First-principles data

The band of the O-H stretch of OH bonded to Si (one mode per cell) at the reacting site before the step (O)2Hf(NEtMe)2* + H2O → (O)2Hf(NEtMe)(OH)* + HNEtMe (earlier: Hf(NEtMe)4 binds at O-H and loses NEtMe as HNEtMe, then the grafted group loses NEtMe as HNEtMe to another O-H) on a-SiO2 (4.1 OH/nm²) (A_cell = 1.5 nm²) was studied in r2SCAN+rVV10 (remark: such values missed their lab check in r2SCAN+rVV10; one small patch, and a learned potential made the glass), where its harmonic frequency ω equals 3827 cm-1, its anharmonic frequency (Morse estimate) equals 3643 cm-1 and its harmonic frequency with H replaced by D equals 2786 cm-1.
Within HSE06 at r2SCAN's lattice, the N-Hf pair (N_O–Hf_Y) in cubic yttrium oxide (space group Ia-3, #206) (charge -1, C1 symmetry, local vibrational mode: the only one, mainly a stretch of Hf-N) (remark: its lab check passed, but had no case like this) is found to have a harmonic frequency ω of 724 cm-1.
Within PBEsol at r2SCAN's lattice, the Li-In pair (Li_Ga–In_Ga) in hexagonal gallium nitride (charge -2, Cs symmetry, local vibrational mode: the 2nd highest of 9, mostly of atoms other than the defect's Li) (remark: may lie within the host's longitudinal optical band) is found to have a harmonic frequency ω of 734 cm-1.
The band of the C-H stretch of CH3 bonded to N (3 modes per cell) at the reacting site after the step C-H* + Hf(NMe2)4 → C-Hf(NMe2)3* + HNMe2 on hydrogen-terminated diamond (111) surface with one H on each surface C (A_cell = 0.9 nm²) was studied in r2SCAN+rVV10 (remark: the product may have lower forms), where its intensity-weighted mean harmonic frequency equals 3118 cm-1, its anharmonic frequency (Morse estimate) equals 2988 cm-1 and its harmonic frequency with H replaced by D equals 2302 cm-1.
Li on Zn's site in wurtzite ZnO (space group P63mc) (charge -1, C3v symmetry, local vibrational mode: the highest of 2, 2-fold degenerate, in a phonon gap) was studied in PBEsol at r2SCAN's lattice (remark: its lab check passed, but had no case like this), where its harmonic frequency ω equals 342 cm-1.
Within r2SCAN, the Y-B pair (Y_Hf–B_Si) in tetragonal hafnium silicate (space group I41/amd, #141) (charge 0, Cs symmetry, local vibrational mode: the 2nd highest of 3) (remark: its lab check passed, but had no case like this; may lie within the host's longitudinal optical band) is found to have a harmonic frequency ω of 1154 cm-1 and an ω_harm (defect B: ¹¹B → ¹⁰B) of 1181 cm-1.
Within r2SCAN+rVV10, the band of the bend of OH bonded to two Hf (the 2nd highest in wavenumber of 6 such; 2 modes per cell) on a-HfO2 (6.7 OH/nm²) (A_cell = 1.2 nm²) (remark: such values missed their lab check in r2SCAN+rVV10; one small patch, and a learned potential made the glass) is found to have an intensity-weighted mean harmonic frequency of 935 cm-1 and a harmonic frequency with H replaced by D of 690 cm-1.
Within RPBE at r2SCAN's lattice, the H-F pair (H_i–F_O) in cubic scandium oxide (space group Ia-3, #206) (charge -1, C1 symmetry, local vibrational mode: the 3rd highest of 3) is found to have a harmonic frequency calculated in the 80-atom host supercell with one k-point of 891 cm-1.
The band of the antisymmetric N-C stretch of CH3 bonded to N (mixed with the rock of CH3 bonded to N; the higher in wavenumber of 2 such; 4 modes per cell) at the reacting site after the step Hf(NMe2)4 → Hf(NMe2)3* + NMe2* on clean Al(111) (A_cell = 1.1 nm²) was studied in r2SCAN+rVV10 (remark: such values missed their lab check in r2SCAN+rVV10; the product may have lower forms), where its intensity-weighted mean harmonic frequency equals 1158 cm-1.
Within HSE06 at r2SCAN's lattice, Be on Ga's site next to Ga on Sb's site in zinc-blende GaSb (space group F-43m) (charge -1, C3v symmetry, local vibrational mode: the 2nd highest of 2 found about its light atoms) is found to have a harmonic frequency calculated in the 64-atom host supercell with one k-point of 254 cm-1.
The band of the wag of CH2 bonded to two C (one mode per cell) at the reacting site after the step N-H* + Si(nPr)(OMe)3 → N-Si(nPr)(OMe)2* + MeOH on β-Si3N4(0001) with NH2 and NH coverages of 6.0 and 6.0 nm⁻² (A_cell = 1.5 nm²) was studied in r2SCAN+rVV10 (remark: such values missed their lab check in r2SCAN+rVV10; the product may have lower forms), where its harmonic frequency ω equals 1354 cm-1.
The band of the antisymmetric Sn-H stretch of SnH3 bonded to Si (one mode per cell) at the reacting site after the step SnH4(g) → SnH3* + H* (at two bonded surface atoms (bare Si and bare Si)) on otherwise H-covered Si(110) (1.3 nm² cell) was studied in r2SCAN+rVV10 (remark: the product may have lower forms), where its harmonic frequency ω equals 1898 cm-1, its anharmonic frequency (Morse estimate) equals 1834 cm-1 and its harmonic frequency with H replaced by D equals 1349 cm-1.